DFT results

orthorhombic zinc tin nitride (#33), wavelength: 589 by HSE06 with independent particles, at long wavelengths => static refractive index (HSE06, independent-particle approximation) 2.38, zero-frequency IPA birefringence from the HSE06 band structure 0.035
CdSiAsP (#24), wavelength: 1550 by HSE06 with independent particles, at long wavelengths => static refractive index (HSE06, independent-particle approximation) 3.02, zero-frequency IPA birefringence from the HSE06 band structure 0.034